Ag2Pt5 in I4/mmm, on the lattice of Ag2Ru5 by DFT (PBEsol) (remark: without LO-TO splitting) → highest optical phonon frequency at Γ 231 cm^-1
SnPtS₂Te₂ in P3m1, (0001) plane strained biaxially by +2% by r2SCAN+D3(BJ) → minimum optical phonon frequency ω_min at the Γ point (imaginary modes negative) 27.47 cm^-1
HgCd4S2Te3 in R3m by MACE-MPA-0 (machine-learned potential) → incompressibility 38 GPa
B2 RhIn, (001) plane strained biaxially by -1% by DFT (PBEsol) → minimum optical phonon frequency ω_min at the Γ point (imaginary modes negative) 174.3 cm^-1